α-Al2O3 (R-3c), interstitial Mo, charge +2, spin 1, about S6 symmetry, nucleus: Mo with 6 O at 2.07 Å and 2 Al at 2.30 Å, part of the defect and with the most spin
functional: PBEsol on HSE06 geometries
remark: not checked against measurements
⁹⁵Mo quadrupolar coupling constant C_Q: 2.03 MHz